Computed values

Calculations on a (010)-oriented surface of roterbärite (BiCuPdSe3) (d_slab = 11.9 Å) with HISS yield an ionization potential (IP) of 5.90 eV.

With HSE06, we obtain for CsLaSTe [R3m, rhombohedral] a computed widest DOS gap near the Fermi level EF of 2.328 eV and a computed E_gap (HOMO-LUMO) of 2.328 eV.

With r2SCAN, we obtain for a neutral interstitial O atom in sodium zirconium titanium fluoride (NaZr2TiF11) [C2/m, monoclinic] (periodic cell with 30 atoms) a total spin magnetic moment of the cell of 2 μB and a largest on-site spin moment of 0.791 μB.

Calculations on a (11-20)-oriented surface of intermetallic NiCu2Al [R3m, rhombohedral] (d_slab = 6.5 Å) with PET-OMat-S (machine-learned potential) yield a γ_surf of 1.54 J/m2.

Calculations on a (110)-oriented surface of intermetallic Hf2Zn2Ga [Cmmm, orthorhombic] (d_slab = 4.0 Å) with r2SCAN yield a near-Fermi-level density of states (DOS, window half-width ≈ 0.2 eV) of 0.736 states/eV per atom.

Calculations on substitutional Rh on the In site in InO4V-V (1 out of 4) with DSH yield a computed widest DOS gap near the Fermi level EF of 3.035 eV and a computed E_gap (HOMO-LUMO) of 3.035 eV.

With HSE06, we obtain for the (001) surface of SnGe2 [Cmcm] (13.7 Å film, hydrogen-capped) a computed bandgap energy of 0.00 eV.

With r2SCAN+D3(BJ)-ATM+SOC, we obtain for substitutional Nb on the Hf site in ordered Hf0.5Ti0.5Ag [P4mm, tetragonal] (1 out of 8) a near-Fermi-level density of states (DOS, window half-width ≈ 0.4 eV) of 0.547 states/eV per atom.

Calculations on intermetallic Mg2IrAl3 [P63/mmc, hexagonal] with PBEsol yield a bulk modulus B of 105 GPa.

Calculations on substitutional Sb on the S site (site 1 of 3) in beta-In2S3 (1 out of 24) with AM05 yield a computed E_gap (HOMO-LUMO) of 0.000 eV.

Calculations on In5As4Sb [Imm2] with PET-OMAD-S (machine-learned potential) yield a bulk modulus B of 50 GPa.

With MS-B86bl, we obtain for a 2D form of CSeTa2Te [P3m1, trigonal] (1L) (remark: doubtful) a vacuum work function of 4.88 eV.

Calculations on scandium vanadium boride (ScV3B8) [P6/mmm, hexagonal] with SCAN+rVV10 yield a near-Fermi-level density of states (DOS, window half-width ≈ 0.4 eV) of 0.296 states/eV per atom.

Calculations on CdZn4O5 [I-4] with PBEsol yield a computed direct band gap of 0.284 eV.

With HSE06, we obtain for substitutional In on the Ga site in intermetallic Ti2Ru3Ga [P-3m1, trigonal] (1 out of 6) a substitution energy of 1.25 eV.

Calculations on rhodium nickel indium carbide (Rh2NiInC) [P4/mmm, tetragonal] with HSE06 yield a polycrystalline shear modulus in the Voigt-Reuss-Hill approximation of 71.72 GPa, an E_VRH of 194.8 GPa, an elastic stiffness constant C11 of 403.5 GPa, an elastic stiffness constant C12 of 174.0 GPa, an elastic stiffness constant C13 of 153.4 GPa and an elastic stiffness constant C33 of 314.8 GPa.

Calculations on the (001) surface of CaMg2Ir [Cmcm] (12.0 Å film) with v2-sregTM yield a near-Fermi-level density of states (DOS, window half-width ≈ 0.2 eV) of 0.370 states/eV per atom.

Calculations on a (100)-oriented surface of scandium germanide (Sc2Ge) [P4/nmm, tetragonal] (d_slab = 10.1 Å) with LDA yield a vacuum work function of 3.29 eV.

Calculations on substitutional N on the O site (next to 2 V) in melilite-type CoK2O7V2 (1 out of 14) with r2SCAN yield a lattice parameter a of 8.376 Å, a lattice constant c of 5.607 Å, a mean dopant–neighbour distance over the 2 closest atoms of 1.764 Å and a change in cell volume per atom of -0.481 %.

With r2SCAN, we obtain for yttrium manganese gold carbide (Y2MnAuC) [P4/mmm, tetragonal] a near-Fermi-level density of states (DOS, window half-width ≈ 0.4 eV) of 0.457 states/eV per atom and a largest on-site spin moment of 3.156 μB.

Calculations on the (10-10) surface of ZrNiGa [P-62m] (11.8 Å film) with r2SCAN+SOC yield a computed bandgap energy of 0.00 eV.

Calculations on a (001)-oriented surface of ordered In0.5Al0.5Se [C2/c, monoclinic] (d_slab = 17.2 Å) with PBEsol yield a conduction band minimum below the vacuum level of 4.19 eV.

With r2SCAN+D3(BJ)-ATM+SOC, we obtain for ZrSe5 [Cmcm] a formation energy of -0.80 eV atom⁻¹.

Calculations on a (110)-oriented surface of ordered Ta0.5Nb0.5W [Fm-3m, cubic] (d_slab = 11.3 Å) with HISS yield a near-Fermi-level density of states (DOS, window half-width ≈ 0.2 eV) of 0.663 states/eV per atom.